DFT results

Within PBEsol on HSE06 geometries, a Sn monovacancy adjacent to H in an interstitial position in rutile tin dioxide (charge -2, spin 1/2, about C1 symmetry, nucleus: Sn with 6 O at 1.95 to 2.09 Å, 4.74 Å from the atom with the most spin) (remark: the isotropic part lacks core polarization) is found to have an isotropic ¹¹⁹Sn hyperfine coupling constant A_iso of 30.8 MHz and a ¹¹⁹Sn dipolar hyperfine coupling T (A∥ = a_iso + 2T) of -1.82 MHz.